Simulation summary

formula, symmetry, case, method, remark, result
CrS3Th, "Pnma, No. 62", "(0 0 1) surface plane, 11.7 Å film", TM, not the ground state, electron affinity 4.1 eV
PtNiCu3, Imm2, "(010) surface, 7.0 Å film", r2SCAN+rVV10, -, surface energy 2.3 J/m²
Cs4O4Ru, "C2/m, No. 12", "(0 1 0) surface plane, 9.9 Å film", LDA, -, ionization potential 2.4 eV
CuK6O8Si2, "P-1, No. 2", -, PBEsol+SOC, doubtful, theoretical widest gap near the Fermi level 1.167 eV